Q: What does r²SCAN give for the (101) facet of In2AsTe (space group P4/mmm) (remark: perhaps lowered by a distortion)?
A: The E_surf is 0.3 J m⁻².

Task: estimate the r²SCAN+rVV10 result for the (101) facet of Al8In3CrSb12 (space group P1).
Answer: E_surf 0.7 J m⁻²